Compound	Symmetry	Theory	Energy of formation [eV/atom]	observed
Ba2CuF6	No. 64	r²SCAN+rVV10	-3.48	-
La2LiO6Os	No. 12	HSE	-2.54	-
TaO2F (tantalum dioxyfluoride)	No. 63	r²SCAN+rVV10	-3.21	-
Ba8RuSi	P4/nmm	r²SCAN	-0.20	-
CF2Sc2	No. 166	r²SCAN	-2.69	-
AgCs2S4Ta	No. 2	r²SCAN+rVV10	-1.25	-
Ag2AlLaS4	No. 121	r²SCAN+rVV10	-1.22	-
CrK2N4Ti	No. 82	GGA-PBE	-0.67	-
Ge2LiNa7O8	No. 1	r²SCAN	-1.89	-
AcSn2Br7	Cc	r²SCAN+rVV10	-1.42	-
InO2Rb	No. 166	HSE	-1.51	-
CaCoH5Sr	No. 44	r²SCAN	-0.53	-
K2NaO6Os	No. 42	r²SCAN	-1.43	-
BaCrTeSe	P21/m	GGA-PBE	-1.01	-
ZrO2 (zirconia)	No. 164	HSE06+D3	-3.32	ZrO2 (monoclinic, P21/c): formation enthalpy -262.3 kcal/mol, or -3.791 eV/atom (298 K)
Cu2K2Se4Sn	No. 72	GGA-PBE	-0.62	-
FeSiTa	No. 62	GGA-PBE	-0.62	-
Si4SrThZn4	No. 123	r²SCAN+rVV10	-0.35	-
Ca2Ge3Ru4Zn	No. 139	r²SCAN	-0.37	-
CdS2Zn	No. 122	HSEsol	-0.86	-
LuMgO6V2	No. 1	HSE	-2.92	-
FeF2 (iron(II) fluoride)	No. 10	r²SCAN+U+rVV10	-2.47	FeF2 (P42/mnm): formation enthalpy -711.3 kJ/mol (298 K)
B2LiRu2	No. 139	r²SCAN	-0.05	-
Bi2BrO4Tl	No. 38	r²SCANh	-1.01	-